Calculated properties

| crystal | space group | system | theory | remark | result | measured |
|---|---|---|---|---|---|---|
| La4Ag2CdGa | R-3m | on the lattice of La4Ag2InGa | DFT-PBEsol | - | DOS within ~0.2 eV of E_F 1.186 states/eV per atom | - |
| PuGe | Pnma | - | DFT-r2SCAN | - | DOS within ~0.2 eV of E_F 1.238 states/eV per atom; spin polarization P close to the Fermi level 78.69 %; maximum local spin moment 5.461 μB | - |
| PuSb | P4/mmm | - | optB86b-vdW | - | DOS within ~0.2 eV of E_F 2.431 states/eV per atom; average electron speed at the Fermi level 1.336 10⁵ m/s; spin polarization P close to the Fermi level 80.48 %; maximum local spin moment 5.462 μB | PuSb (Fm-3m): ordered moment = 0.63 μB (for Pu) |
| orthorhombic W2CoAg | Pmm2 | at p = 4 GPa | mTASK | - | DOS within ~0.2 eV of E_F 0.710 states/eV per atom; average electron speed at the Fermi level 3.622 10⁵ m/s | - |
| rhombohedral BiRuF6 | R-3 | - | MS-PBEl | - | DOS within ~0.2 eV of E_F 0.905 states/eV per atom; spin polarization P close to the Fermi level -100 %; maximum local spin moment 0.827 μB | - |
| C15 NbCo2 | - | uniaxial [001] strain of +3% | DFT-PBEsol | - | DOS within ~0.2 eV of E_F 1.585 states/eV per atom; strain-induced change in total energy 9.229 meV atom⁻¹; axial stress under uniaxial loading (tensile positive) 7.849 GPa | - |
| rhombohedral ScNiO3 | R3c | - | MGGAC | - | DOS within ~0.2 eV of E_F 0.139 states/eV per atom; spin polarization P close to the Fermi level 100 %; maximum local spin moment 1.046 μB | - |
| B11 TiCu | - | strained +1.5% in shear between [110] and [001] | SOGGA | - | DOS within ~0.2 eV of E_F 0.599 states/eV per atom; average electron speed at the Fermi level 3.889 10⁵ m/s; strain-induced change in total energy 0.959 meV atom⁻¹; τ_shear 1.493 GPa | - |
| rhombohedral Rh | R-3m | at p = 6 GPa | TASK | - | DOS within ~0.2 eV of E_F 1.403 states/eV per atom; average electron speed at the Fermi level 4.366 10⁵ m/s | - |
| orthorhombic Cr2B3 | Cmcm | +1% [010] uniaxial strain, lateral dimensions fixed | BEEF-vdW | - | DOS within ~0.2 eV of E_F 0.664 states/eV per atom; strain-induced change in total energy 1.323 meV atom⁻¹; axial stress under uniaxial loading (tensile positive) 5.840 GPa | - |
| tetragonal Pd4Cu | I4/m | - | DFT (LDA) | - | DOS within ~0.2 eV of E_F 1.677 states/eV per atom | - |
| tetragonal CrCo6Sn | P4/mmm | - | DFT (LDA) | - | DOS within ~0.2 eV of E_F 1.167 states/eV per atom; maximum local spin moment 0.000 μB | - |
| trigonal Fe3Al2Ga | P-3m1 | - | DFT-HSE06 | - | DOS within ~0.2 eV of E_F 0.336 states/eV per atom; spin polarization P close to the Fermi level -34.82 %; maximum local spin moment 2.491 μB | - |
| LaAu2Li2 | I4/mmm | +1.6% biaxial strain in the (001) plane | DFT-r2SCAN | - | DOS within ~0.2 eV of E_F 0.453 states/eV per atom; strain-induced change in total energy 3.084 meV atom⁻¹; mean in-plane normal stress in the tension-positive convention 1.443 GPa | - |
| tetragonal La2Zn5In3 | P-4m2 | - | DFT (LDA) | doubtful | DOS within ~0.2 eV of E_F 0.348 states/eV per atom | - |
| Ni3P2 | P4/mbm | at 6 GPa | revTPSS | - | DOS within ~0.2 eV of E_F 0.257 states/eV per atom | - |